First-principles data

* MgCu2HfTe4 (I-42m, #121): r2SCAN average volume per atom 29.9 A^3/atom